Computed values

crystal, symmetry, case, theory, remark, result
CuUPO(100) surface, P4/nmm, 5.6 Å thick layer, r²SCAN, -, "near-Fermi-level density of states (DOS, window half-width ≈ 0.2 eV) 0.250 states/eV per atom; degree of spin polarisation around E_F 40.19 %; highest spin moment of any atom 2.140 Bohr magnetons"
OsAcRb2O6(110) surface, Fm-3m, 9.2 Å thick layer, r²SCAN, -, "near-Fermi-level density of states (DOS, window half-width ≈ 0.2 eV) 0.479 states/eV per atom"
Co2AsTe2, P6_3/mmc, "sheet, 2-layer slab", rVV10, -, "near-Fermi-level density of states (DOS, window half-width ≈ 0.2 eV) 0.569 states/eV per atom"
ScMnGe, P4/nmm, "(001) surface, 13.4 Å film", r²SCAN, -, "near-Fermi-level density of states (DOS, window half-width ≈ 0.2 eV) 0.423 states/eV per atom; degree of spin polarisation around E_F -15.30 %; highest spin moment of any atom 2.494 Bohr magnetons"
Fe4Rh5Zn, P4/mmm, "(101) surface, 11.6 Å film", HISS, -, "near-Fermi-level density of states (DOS, window half-width ≈ 0.2 eV) 0.160 states/eV per atom; degree of spin polarisation around E_F 13.73 %; highest spin moment of any atom 3.732 Bohr magnetons"
TaNbCrRu, -, "(110) film, about 11 Å thick", HSE, -, "near-Fermi-level density of states (DOS, window half-width ≈ 0.2 eV) 0.532 states/eV per atom"
Sn4Au4Cu3Ag(010) surface, C2/m, 19.6 Å thick layer, r2SCAN+D3(BJ)-ATM, "doubtful: the k-mesh, or the interpolation on it, may be too coarse", "near-Fermi-level density of states (DOS, window half-width ≈ 0.2 eV) 0.416 states/eV per atom"
Al3FeZr3Si2(10-10) surface, P-62m, 5.7 Å thick layer, r2SCAN+rVV10, -, "near-Fermi-level density of states (DOS, window half-width ≈ 0.2 eV) 0.562 states/eV per atom"